DFT results

With AM05, we obtain for SrPd2In (space group P63/mmc) a density of states within about 0.4 eV of the Fermi level of 0.462 states/eV per atom.
Calculations on a neutral native germanium interstitial (Ge_i) in Co7Ge2Si2 (space group No. 187) (supercell of 33 atoms) with OFR2 yield a density of states within about 0.4 eV of the Fermi level of 0.814 states/eV per atom, a spin polarisation near the Fermi level of -24.95 % and a largest spin moment on one atom of 1.018 μB.
With optPBE-vdW, we obtain for a neutral vacancy on the tellurium sublattice (V_Te) in MnNiSTe (space group No. 160) (supercell of 28 atoms) a density of states within about 0.4 eV of the Fermi level of 0.647 states/eV per atom, a spin polarisation near the Fermi level of 32.62 %, a net spin moment of the cell of 23.3 μB and a largest spin moment on one atom of 3.661 μB.
With r2SCAN+SOC, we obtain for AgGa7 (space group No. 225) (remark: doubtful) a density of states within about 0.4 eV of the Fermi level of 0.368 states/eV per atom.
Calculations on AlB7P6As2 (space group No. 156) with GGA-PBEsol yield a density of states within about 0.4 eV of the Fermi level of 0.165 states/eV per atom.
With HSE, we obtain for a neutral vacancy on the yttrium sublattice (V_Y) in YNi4As2 (space group No. 136) (supercell of 28 atoms) a density of states within about 0.4 eV of the Fermi level of 0.516 states/eV per atom.
Calculations on a neutral H interstitial in Y10Sn3As3 (space group P-62m) (32-atom cell) with r2SCAN+D3(BJ) yield a density of states within about 0.4 eV of the Fermi level of 0.631 states/eV per atom.
Calculations on Fe4RuCoAl6 (space group Cmmm) with GGA-PBEsol yield a density of states within about 0.4 eV of the Fermi level of 0.876 states/eV per atom, a spin polarisation near the Fermi level of -51.06 %, a largest spin moment on one atom of 1.200 μB and an energy of mixing from Fe5CoAl6 and Ru5CoAl6 in the Cmmm structure of 1.010 meV/atom.